DFT results

Calculations on tetragonal HfTiTaPd(110) surface (P4mm) (film thickness 4.6 Å) with HISS yield a theoretical band gap of 0.00 eV.